Computed values

With r²SCAN, we obtain for D022 MoNi3 a magnetization M of 0.0 Bohr magnetons per atom.
With r²SCAN, we obtain for Nb4Ni7Al4 in P-43m a D_calc of 7.20 g/cm^3, an E_hull (compound itself excluded from the hull) of 67 meV/atom, an energy of cohesion of 5.25 eV/atom and a density of states at the Fermi level of 0.64 per eV per atom.
Calculations on La2CdSe4 in P2/c with r2SCAN+rVV10 yield a magnetization M of 0.0 Bohr magnetons per atom.
Calculations on a (01-12)-oriented AcGaGe surface in P-3m1 with r²SCAN yield a work function φ of 3.4 eV.
Calculations on a (102)-oriented RhPtGe surface in Pnma with r²SCAN yield a γ_surf of 1.6 J m⁻².
Calculations on the (111) surface of YPdCu4 in F-43m with RPBE yield a dissociative chemisorption energy of CH4 with fragments on neighbouring sites at the RPBE level of 0.87 eV.
Calculations on the (10-14) surface of YThN2 in R-3m with GGA-PBE yield a γ_surf of 1.0 J m⁻².
Calculations on AcInGe in Imma with r²SCAN yield a magnetization M of 0.0 Bohr magnetons per atom.
Calculations on a 1.15-µm-thick Al3InAs4 layer doped at 1 × 10¹⁵ cm⁻³ with VASP (mBJ) (remark: an upper limit) yield a log10(J_tunnel) at VBR of -20 A/cm².
Calculations on a cubic (3C) C drift region of thickness 21 µm and dopant density 2 × 10^15 cm^-3 with GGA-PBEsol yield a mixing enthalpy ΔH_mix relative to the binaries of 0.0 meV/atom.
With VASP (PBE), we obtain for 1.04 µm of AlAs, doped to 5e15 cm⁻³ (remark: an upper limit) a log10(J_tunnel) at VBR of -20 A/cm².
Calculations on TiN on nitride planes Al·Al·Al·Al·Al·Al·Al·Al·Ga on GaN at −2.4% strain, In in channel plane 3 with our DFT code (PBE) (remark: planes in order from the GaN) yield a sheet carrier density of 21.6 10¹²/cm², a φb,mean of 1.93 eV, a minimum nitride-plane buckling Δz_min of 0.61 Å, a depth of the two-dimensional electron gas of 5.97 Å and an energy splitting between quantized subbands of 1.17 eV.
Calculations on a crystal of SnSe grown at anion share 1 and a temperature of 500 °C, with sodium doping of 10^19.05 per cm³ with VASP (PBEsol with hybrid band edges) (remark: in holes, at the solubility limit) yield a log10 of the doping limit in cm⁻³ of 20.05.
With GGA-PBE, we obtain for H–Si–NH–Si–OCH3 dimers at −1% strain a destabilisation due to strain and steric congestion of 0.13 eV per dimer and an ionisation energy I of 3.51 eV.
Calculations on TiP2O7 in P2_1 with r2SCAN+rVV10 yield a volume of 13 Å³ per atom.
When Ge (Fd-3m) is measured, the cohesive energy is 3.85 eV per atom (experimental). When Ge (fcc, Fd-3m) is measured, the density is 5.32 g/cm³ (293 K). With r2SCAN+rVV10, we obtain for 4H-Ge in P6_3/mmc a D_calc of 5.34 g/cm^3, an E_hull (compound itself excluded from the hull) of 8 meV/atom and an energy of cohesion of 4.05 eV/atom.
Calculations on zinc-doped CuGaSe2 containing 50 mol% CuInSe2, with a dopant concentration of 10^15.7 cm⁻³, after growth in 10^0 bar of hydrogen at 550 °C, copper share 1 and anion share 1 followed by annealing at 350 °C with our DFT code (r2SCAN) yield a supersaturation (μ − μ_sat) of -0.970 eV.
Calculations on silicon grown at 610 °C under a hydrogen partial pressure of 10^0 bar with indium and tin concentrations of 10^16.1 and 10^20 cm⁻³ respectively with HSE with exchange set by host (25% Si, 33% Ge) (remark: an upper limit) yield a log₁₀(compensating charge density/cm⁻³) of 12.
When PbTiO3 (P4mm) is measured, the ionisation energy is 6.9 eV (valence band maximum relative to vacuum). With band alignment in G0W0 (on r2SCAN's bands), we obtain for the (100) surface of tetragonal PbTiO3 in P4mm a quasiparticle ionisation energy (IE) from G_0W_0 of 6.11 eV and a G0W0 electron affinity of the most stable surface of 2.78 eV.
With band alignment in G0W0 (on r2SCAN's bands), we obtain for a (001)-oriented YOBr surface in P4/nmm a quasiparticle ionisation energy (IE) from G_0W_0 of 8.84 eV and a G0W0 electron affinity of the most stable surface of 2.14 eV.
Calculations on 3R-AgScO2 with r²SCAN yield a volume of 14 Å³ per atom.
Calculations on the (110) surface of Pt2ZrIn in Fm-3m with r²SCAN yield a γ_surf of 1.3 J m⁻².
Calculations on a (01-12)-oriented SrNb2CN2 surface in P-3m1 with GGA-PBE yield a γ_surf of 0.8 J m⁻².
In the lab, ThSi (Pnma) shows a density of 8.92 g/cm³ (theoretical density). Calculations on ThSi in Pnma with GGA-PBE yield a D_calc of 8.89 g/cm^3, an E_hull (compound itself excluded from the hull) of -52 meV/atom, an energy of cohesion of 6.12 eV/atom and a density of states at the Fermi level of 0.66 per eV per atom.
Calculations on Pd3Ga7 in Im-3m (treated as non-magnetic) with r²SCAN yield a volume of 17 Å³ per atom.
With VASP (HSE06), we obtain for the C face of 3C-SiC(111) with 2/3 ML of H and 1/3 ML of Cl a surface ionization potential of 6.10 eV and an E_vac − E_CBM of 3.85 eV.
Calculations on Li2SnS3 in C2/c with HSE06+D3 yield an E_f of -1.1 eV/atom.
With GGA-PBEsol, we obtain for NbN on 1.4 nm HfO2 and 0.8 nm SiO2, oxygen plane with 1 C and 2 N, contact plane with 4 Hf, second plane with 4 C a work of separation per unit area of 8.24 J m⁻².
With our DFT code (PBEsol), we obtain for Si: silicon with 1 C, 1 F and 1 H added, and 2 Si removed, structure eb413d an E − E_initial of -0.09 eV.
With the study of a defect (r2SCAN, against HSE06's band edges), we obtain for a hydrogen interstitial defect (H(i)) in ZnRh2O4 spinel a defect formation energy E_f (EF at midgap, most favorable chemical potentials) of 2.00 eV and a formation energy of interstitial H⁺ with the Fermi level at the valence band maximum of 0.34 eV.
Calculations on a (001)-oriented CdZnSe2 surface in P-4m2 with r2SCAN+rVV10 yield a γ_surf of 0.2 J m⁻².
With Quantum ESPRESSO (PBE), we obtain for a 10-µm-thick 3C-BN drift layer with a doping concentration of 1 × 10¹⁶ cm⁻³ (remark: an upper limit) a log10(J_tunnel) at VBR of -20 A/cm².